{"compound": "Mo3S2Cl6", "space_group": "P3m1", "method": "PBEsol", "ΔEf [eV/atom]": -0.98}